Computed values

[rev-vdW-DF2] O adatom on Al/Co-terminated CoAl(110) with 6.6 AlCl per nm² preadsorbed, in-plane cell area 0.91 nm²: shortest bond from adsorbate O to surface Al = 1.83 Å, shortest bond from adsorbate O to surface Co = 1.93 Å